Simulation summary

## Rh-Pt compound Rh₄Pt (I4/m, No. 87), neutral platinum-on-rhodium antisite defect, 30-atom cell, Pt-rich growth conditions
DFT-r2SCAN results
formation energy: 0.0 eV

## Ti3NSe (Cmcm), (110) surface, 12.2 Å film
DFT-HSE06 results
remark: doubtful: it includes the strain energy of another functional's geometry
specific surface energy: 1.6 J/m^2